DFT results

| Formula | Space group | Theory | Result |
|---|---|---|---|
| CuPt-ordered Ga$_{0.5}$Al$_{0.5}$As | - | HSE | computed smallest direct band-gap energy E$_{g}$,dir 1.78 eV |
| BeCu$_{2}$GeTe$_{4}$ | I$\bar{4}$2m, tetragonal | HSE | computed smallest direct band-gap energy E$_{g}$,dir 0.42 eV; mass per unit volume 5.80 g cm⁻³; energy above the convex hull of competing phases 28 meV/atom |
| Ge$_{3}$S$_{2}$Se | P3m1, trigonal | HSE | computed smallest direct band-gap energy E$_{g}$,dir 0.67 eV; computed band gap with SOC 0.67 eV |
| BiScTe$_{3}$ | R3m, rhombohedral | HSE | computed smallest direct band-gap energy E$_{g}$,dir 1.47 eV; computed band gap with SOC 0.06 eV |